Relaxed structures from a DFT study of BCl3 adsorbed on Ge(111), with one H on each top Ge atom

They can include metastable forms and reference structures, such as a clean host or a free molecule. Learned potentials proposed many of the starting structures, and made any amorphous part.

A slab (BCl3Ge54H18), relaxed in r2SCAN+rVV10 with the first 27 atoms held:
76
Lattice="11.9997 0 0 -5.9999 10.3921 0 0 0 31" pbc="T T F"
H 0 0 5
H 4 0 5
H 8 0 5
H -2 3.464 5
H 2 3.464 5
H 6 3.464 5
H -4 6.928 5
H 0 6.928 5
H 4 6.928 5
Ge 0 0 6.541
Ge 4 0 6.541
Ge 8 0 6.541
Ge -2 3.464 6.541
Ge 2 3.464 6.541
Ge 6 3.464 6.541
Ge -4 6.928 6.541
Ge 0 6.928 6.541
Ge 4 6.928 6.541
Ge 0 2.309 7.358
Ge 4 2.309 7.358
Ge 8 2.309 7.358
Ge -2 5.773 7.358
Ge 2 5.773 7.358
Ge 6 5.773 7.358
Ge -4 9.237 7.358
Ge 0 9.237 7.358
Ge 4 9.237 7.358
Ge 0.002 2.308 9.794
Ge 4.004 2.309 9.793
Ge 8 2.309 9.793
Ge -1.998 5.772 9.795
Ge 2.002 5.772 9.795
Ge 6.002 5.77 9.793
Ge -3.997 9.235 9.795
Ge 0.002 9.236 9.795
Ge 4.002 9.236 9.794
Ge 2.007 1.153 10.607
Ge 6.004 1.152 10.613
Ge 10 1.154 10.606
Ge 0.004 4.616 10.613
Ge 4.003 4.616 10.613
Ge 8.004 4.617 10.613
Ge -1.996 8.08 10.612
Ge 2.003 8.08 10.612
Ge 6.003 8.077 10.608
Ge 2.013 1.155 13.046
Ge 9.998 1.156 13.044
Ge 6.005 8.071 13.047
Ge 6.006 1.151 13.053
Ge 0.005 4.615 13.053
Ge 4.004 4.615 13.053
Ge 8.005 4.616 13.054
Ge -1.995 8.079 13.052
Ge 2.005 8.079 13.052
Ge -1.993 3.461 13.836
Ge 2.005 3.46 13.838
Ge 6.006 3.46 13.836
Ge -3.992 6.925 13.838
Ge 0.007 6.924 13.836
Ge 4.005 6.923 13.837
Ge -5.994 10.389 13.79
Ge -1.992 10.387 13.837
Ge 2.007 10.387 13.837
H -5.993 10.391 15.328
H -1.991 3.457 15.378
H 2.007 3.455 15.379
H 6.008 3.459 15.378
H -3.992 6.926 15.38
H 0.009 6.923 15.378
H 4.007 6.922 15.378
H -1.991 10.386 15.378
H 2.014 10.388 15.379
Cl 1.593 0.684 17.785
Cl 10.587 0.965 17.791
Cl 5.846 8.615 17.752
B 6.009 10.35 17.754
